Computed values

Task: estimate the r2SCAN result for Ba2Pt6CuSi (R-3m).
Answer: states at the Fermi level per eV per atom of its element (Ba 5d) 0.13, states at the Fermi level per eV per atom of its element (Pt 5d) 0.34, states at the Fermi level per eV per atom of its element (Cu 3d) 0.22 and states at the Fermi level per eV per atom of its element (Si 3p) 0.26

Q: What does r2SCAN give for Zr2MoIr (P4/mmm)?
A: The states at the Fermi level per eV per atom of its element (Zr 4d) is 0.32, the states at the Fermi level per eV per atom of its element (Mo 4d) is 1.21 and the states at the Fermi level per eV per atom of its element (Ir 5d) is 0.46.

Task: estimate the r2SCAN result for TiRh6Al5 (Cmmm).
Answer: states at the Fermi level per eV per atom of its element (Ti 3d) 0.74, states at the Fermi level per eV per atom of its element (Rh 4d) 0.47 and states at the Fermi level per eV per atom of its element (Al 3p) 0.18

Q: What does r2SCAN give for HfZn6Zr5 (Cmmm)?
A: The states at the Fermi level per eV per atom of its element (Hf 5d) is 0.23, the states at the Fermi level per eV per atom of its element (Zr 4d) is 0.25 and the states at the Fermi level per eV per atom of its element (Zn 3d) is 0.004.

Task: estimate the r2SCAN+U result for quadruple perovskite BiMn7O12 (Cm).
Answer: states at the Fermi level per eV per atom of its element (Bi 6s) 0.001, states at the Fermi level per eV per atom of its element (Bi 6p) 0.007, states at the Fermi level per eV per atom of its element (Mn 3d) 0.18 and states at the Fermi level per eV per atom of its element (O 2p) 0.090

Q: What does r2SCAN+U+rVV10 give for CoF4O2 (P-1)?
A: The states at the Fermi level per eV per atom of its element (Co 3d) is 0.21, the states at the Fermi level per eV per atom of its element (O 2p) is 0.31 and the states at the Fermi level per eV per atom of its element (F 2p) is 0.13.

Task: estimate the r2SCAN+rVV10 result for Te4UYb (Imm2).
Answer: states at the Fermi level per eV per atom of its element (Yb 5d) 0.077, states at the Fermi level per eV per atom of its element (Yb 4f) 4.03, states at the Fermi level per eV per atom of its element (U 6d) 0.043, states at the Fermi level per eV per atom of its element (U 5f) 0.43, states at the Fermi level per eV per atom of its element (Te 5s) 0.007 and states at the Fermi level per eV per atom of its element (Te 5p) 0.16

Q: What does r2SCAN give for B3TiW (Cmcm)?
A: The states at the Fermi level per eV per atom of its element (Ti 3d) is 0.55, the states at the Fermi level per eV per atom of its element (W 5d) is 0.49 and the states at the Fermi level per eV per atom of its element (B 2p) is 0.064.

Task: estimate the r2SCAN+rVV10 result for BrI5Tl5 (C2/m).
Answer: states at the Fermi level per eV per atom of its element (Tl 6s) 0.25, states at the Fermi level per eV per atom of its element (Tl 6p) 0.039, states at the Fermi level per eV per atom of its element (I 5p) 0.47 and states at the Fermi level per eV per atom of its element (Br 4p) 0.18

Task: estimate the r2SCAN+rVV10 result for Bi2Cl8K (Cmmm).
Answer: states at the Fermi level per eV per atom of its element (Bi 6s) 0.00, states at the Fermi level per eV per atom of its element (Bi 6p) 0.003 and states at the Fermi level per eV per atom of its element (Cl 3p) 0.053

Q: What does r2SCAN give for PdZr5 (Cmmm)?
A: The states at the Fermi level per eV per atom of its element (Zr 4d) is 1.10 and the states at the Fermi level per eV per atom of its element (Pd 4d) is 0.26.

Task: estimate the r2SCAN result for Cu2GaSc3 (P-3m1).
Answer: states at the Fermi level per eV per atom of its element (Sc 3d) 0.87, states at the Fermi level per eV per atom of its element (Cu 3d) 0.13, states at the Fermi level per eV per atom of its element (Ga 4s) 0.014 and states at the Fermi level per eV per atom of its element (Ga 4p) 0.35

Task: estimate the r2SCAN result for Ga2IrPtSr (P4/nmm).
Answer: states at the Fermi level per eV per atom of its element (Sr 4d) 0.30, states at the Fermi level per eV per atom of its element (Ir 5d) 0.33, states at the Fermi level per eV per atom of its element (Pt 5d) 0.24, states at the Fermi level per eV per atom of its element (Ga 4s) 0.069 and states at the Fermi level per eV per atom of its element (Ga 4p) 0.38

Task: estimate the r2SCAN result for AgSi3Y2 (Imm2).
Answer: states at the Fermi level per eV per atom of its element (Y 4d) 0.51, states at the Fermi level per eV per atom of its element (Ag 4d) 0.045 and states at the Fermi level per eV per atom of its element (Si 3p) 0.15

Q: What does r2SCAN give for MgSn3Sr3 (C2/m)?
A: The states at the Fermi level per eV per atom of its element (Sr 4d) is 0.26, the states at the Fermi level per eV per atom of its element (Sn 5s) is 0.021 and the states at the Fermi level per eV per atom of its element (Sn 5p) is 0.16.

Q: What does r2SCAN+rVV10 give for MgSb2Zr (Imm2)?
A: The states at the Fermi level per eV per atom of its element (Zr 4d) is 0.43, the states at the Fermi level per eV per atom of its element (Sb 5s) is 0.005 and the states at the Fermi level per eV per atom of its element (Sb 5p) is 0.18.

Q: What does r2SCAN give for Mn3Zn (P4/mmm)?
A: The states at the Fermi level per eV per atom of its element (Mn 3d) is 0.50 and the states at the Fermi level per eV per atom of its element (Zn 3d) is 0.010.

Q: What does r2SCAN+rVV10 give for BaInTe2 (P2_1/c)?
A: The states at the Fermi level per eV per atom of its element (Ba 5d) is 0.034, the states at the Fermi level per eV per atom of its element (In 5s) is 0.15, the states at the Fermi level per eV per atom of its element (In 5p) is 0.062, the states at the Fermi level per eV per atom of its element (Te 5s) is 0.009 and the states at the Fermi level per eV per atom of its element (Te 5p) is 0.083.

Task: estimate the r2SCAN result for Sr5CaZn6 (Cmmm).
Answer: states at the Fermi level per eV per atom of its element (Sr 4d) 0.81, states at the Fermi level per eV per atom of its element (Ca 3d) 0.55 and states at the Fermi level per eV per atom of its element (Zn 3d) 0.005

Task: estimate the r2SCAN result for CuMg8Pd2 (C2/m).
Answer: states at the Fermi level per eV per atom of its element (Pd 4d) 0.096 and states at the Fermi level per eV per atom of its element (Cu 3d) 0.051

Task: estimate the r2SCAN result for FeNi3Pd (P-1).
Answer: states at the Fermi level per eV per atom of its element (Fe 3d) 0.35, states at the Fermi level per eV per atom of its element (Ni 3d) 0.70 and states at the Fermi level per eV per atom of its element (Pd 4d) 0.39

Task: estimate the r2SCAN result for Ga2MgPt9 (P4/mmm).
Answer: states at the Fermi level per eV per atom of its element (Pt 5d) 0.81, states at the Fermi level per eV per atom of its element (Ga 4s) 0.11 and states at the Fermi level per eV per atom of its element (Ga 4p) 0.11

Q: What does r2SCAN give for Fe8ScZr3 (R3m)?
A: The states at the Fermi level per eV per atom of its element (Sc 3d) is 0.29, the states at the Fermi level per eV per atom of its element (Zr 4d) is 0.50 and the states at the Fermi level per eV per atom of its element (Fe 3d) is 0.39.

Q: What does r2SCAN give for As3CuLa2Pt4 (P-4m2)?
A: The states at the Fermi level per eV per atom of its element (La 5d) is 0.51, the states at the Fermi level per eV per atom of its element (La 4f) is 0.095, the states at the Fermi level per eV per atom of its element (Pt 5d) is 0.33, the states at the Fermi level per eV per atom of its element (Cu 3d) is 0.12, the states at the Fermi level per eV per atom of its element (As 4s) is 0.049 and the states at the Fermi level per eV per atom of its element (As 4p) is 0.33.

Q: What does r2SCAN give for NSn2Y4 (I4/mmm)?
A: The states at the Fermi level per eV per atom of its element (Y 4d) is 1.17, the states at the Fermi level per eV per atom of its element (Sn 5s) is 0.008, the states at the Fermi level per eV per atom of its element (Sn 5p) is 0.14 and the states at the Fermi level per eV per atom of its element (N 2p) is 0.074.

Q: What does r2SCAN give for FeZn2Ga (I4/mmm)?
A: The states at the Fermi level per eV per atom of its element (Fe 3d) is 0.80, the states at the Fermi level per eV per atom of its element (Zn 3d) is 0.009, the states at the Fermi level per eV per atom of its element (Ga 4s) is 0.063 and the states at the Fermi level per eV per atom of its element (Ga 4p) is 0.15.

Task: estimate the r2SCAN result for Nb4Ta3Zr (P4/mmm).
Answer: states at the Fermi level per eV per atom of its element (Zr 4d) 1.42, states at the Fermi level per eV per atom of its element (Ta 5d) 1.13 and states at the Fermi level per eV per atom of its element (Nb 4d) 1.39

Q: What does r2SCAN give for CuPd6SiSr2 (C2/m)?
A: The states at the Fermi level per eV per atom of its element (Sr 4d) is 0.20, the states at the Fermi level per eV per atom of its element (Pd 4d) is 0.18, the states at the Fermi level per eV per atom of its element (Cu 3d) is 0.097 and the states at the Fermi level per eV per atom of its element (Si 3p) is 0.52.

Task: estimate the r2SCAN result for La5Sn13 (Immm).
Answer: states at the Fermi level per eV per atom of its element (La 5d) 0.43, states at the Fermi level per eV per atom of its element (La 4f) 0.077, states at the Fermi level per eV per atom of its element (Sn 5s) 0.030 and states at the Fermi level per eV per atom of its element (Sn 5p) 0.28

Task: estimate the r2SCAN result for Cu2Sc3Zn9 (Immm).
Answer: states at the Fermi level per eV per atom of its element (Sc 3d) 1.17, states at the Fermi level per eV per atom of its element (Cu 3d) 0.096 and states at the Fermi level per eV per atom of its element (Zn 3d) 0.012

Q: What does r2SCAN give for Ba2F8Hg (Immm)?
A: The states at the Fermi level per eV per atom of its element (Ba 5d) is 0.013, the states at the Fermi level per eV per atom of its element (Hg 5d) is 1.29 and the states at the Fermi level per eV per atom of its element (F 2p) is 0.60.

Q: What does r2SCAN give for K2Os3O5Cl7 (C2/c)?
A: The states at the Fermi level per eV per atom of its element (Os 5d) is 0.31, the states at the Fermi level per eV per atom of its element (O 2p) is 0.095 and the states at the Fermi level per eV per atom of its element (Cl 3p) is 0.022.